Simulation summary

- Ti2MoC2 [P-6m2]: rSCAN average DOS within approximately ±0.2 eV of the Fermi level 0.419 states/eV per atom